| crystal | symmetry | system | functional | result | measured |
|---|---|---|---|---|---|
| HfSi2C3 | P3m1 | on the lattice of GeSi2C3 | GGA-PBEsol | theoretical band gap 0.00 eV | - |
| ZrSe2 | P-3m1 | external pressure of 3 GPa | PBE+D3(BJ) | elastic constant C44 27.76 GPa; Poisson's ratio (Hill average) 0.232 | - |
| WMo3Te8 | Pmm2 | under uniaxial strain of +1% in the [100] direction, other dimensions fixed | rev-vdW-DF2 | mean distance to the nearest neighbour 2.732 Å; shortest distance from Te to its first shell of neighbours 2.731 Å; longest distance from Te to its first shell of neighbours 2.741 Å | - |
| Mo2PtSe2Te4 | P3m1 | - | GGA-PBE | density of states within about 0.2 eV of the Fermi level 0.454 states/eV per atom | - |
| Ti2SSe3 | P3m1 | - | PBE+D3(BJ) | elastic constant C33 56.25 GPa; elastic constant C44 21.11 GPa | - |
| GaP | R-3m | - | GGA-PBEsol | bulk modulus 78 GPa | GaP (zincblende, F-43m): bulk modulus = 91 GPa |
| Co3InN | Pm-3m | - | GGA-PBE | volume 11.4 Å³ per atom | - |
| ScAlN2 | C2/m | - | DFT-LDA | theoretical band gap 0.44 eV | - |
| Cs2SnI6 double perovskite | - | -3% biaxial strain parallel to (001) | WC | lowest optical phonon at the zone centre (negative if imaginary) -27.51 cm⁻¹ | - |
| La6Co6As17 | I-43m | - | GGA-PBE | lattice constant a 10.65 Å | - |
| Li2TaNbO6 | R3 | +2% biaxial (0001) strain at constant perpendicular cell length | GGA-PBEsol | theoretical band gap 3.41 eV | - |
| Ag5CuGaSn | Pmm2 | - | GGA-PBE | lattice constant a 4.678 Å; lattice constant b 5.956 Å; lattice constant c 5.088 Å; density 9.270 g/cm³; mean distance to the nearest neighbour 2.841 Å; shortest distance from Ga to its first shell of neighbours 2.813 Å | - |